First-principles data

Crystal & Symmetry & System & Theory & Computed electronic band gap [eV] & expt. \\
\hline
ordered Hf$_{0.25}$Zr$_{0.75}$O$_{2}$ & P1 & biaxially strained by -4.5% in the (001) plane & HSE06@PBE & 5.95 & - \\
ZrMoN$_{2}$ & P-3m1 & biaxially strained by +3% in the (11-20) plane, cell otherwise fixed & LDA & 0.00 & - \\
ZnSnPbBr$_{6}$ & P312 & pressure: 8 GPa & HSE06@PBE & 1.29 & - \\
zinc-blende GaSb & - & - & B3PW91 & 0.71 & band gap 0.73 eV (zincblende, 300 K) \\
SnGeSeS3 & P1 & -1.5% uniaxial strain along [001] & GW (G₀W₀@PBE) & 2.88 & - \\
ZB InAs & - & uniaxial strain ∥ [111]: +1.5% & PBE0 & 0.39 & unstrained InAs (F-43m): band gap 0.35 eV (300 K) \\
cubic SrZrO$_{3}$ & Pm-3m & - & PBEsol+SOC & 3.20 & - \\
GeSSe & - & 2D sheet & HSE06 & 0.81 & - \\
wurtzite AlN & P6$_{3}$mc & uniaxial strain ∥ [11-20]: -3% & HSE06@PBE & 5.56 & unstrained AlN (hexagonal, P63mc): band gap 5.9 eV (293 K) \\
InGaSSe & - & 2D sheet & r²SCAN+D4 & 1.79 & - \\
ScTi$_{3}$C$_{4}$ & Cmmm & - & LDA & 0.00 & - \\
CuGaBr$_{4}$ & C2/m & uniaxial strain ∥ [010]: -1% & PBE+D3(BJ) & 0.38 & - \\